{"compound": "fluorinated (0001)-oriented alpha-phase Al2O3, fluorine areal density 10.2×10¹⁴ cm⁻²", "system": "reaction Al* + F* + Ga(NMe2)3(g) → Al(NMe2)* + GaF(NMe2)2(g) at a top Al atom (originally bonded to 3 F and 3 O), 1.37 nm² cell of a rebuilt version of the surface", "method": "rev-vdW-DF2//r2SCAN+rVV10", "remark": "not checked against measurements; the starting site has a lower form; the surface has many rebuilt forms, and lower ones may exist", "ΔE_uptake of the ligand [eV]": -0.68}
{"compound": "InF3(01-12) slab", "system": "reaction In* + F* + H2(g) → InH* + HF(g) at a top In atom (originally bonded to 6 F), 1.17 nm² surface cell", "method": "RPBE//r2SCAN+rVV10", "remark": "not checked against measurements; a state may be metastable", "ΔE_uptake of the ligand [eV]": 0.98}
{"compound": "Cu(111) with one atom added on the surface", "system": "reaction CuCl* + NH3(g) → CuCl(NH3)* at the added Cu atom (originally bonded to 3 Cu), 1.37 nm² surface cell", "method": "r2SCAN+rVV10", "remark": "not checked against measurements; a state may be metastable", "ΔE_uptake of the ligand [eV]": -1.21}
{"compound": "HfF4(100) slab", "system": "reaction HfCl* + F* + HCl(g) → HfCl2* + HF(g) at a top Hf atom (originally bonded to 6 F), 1.52 nm² surface cell", "method": "ωB97M-V//r2SCAN+rVV10", "remark": "not checked against measurements; a state may be metastable", "ΔE_uptake of the ligand [eV]": 0.31}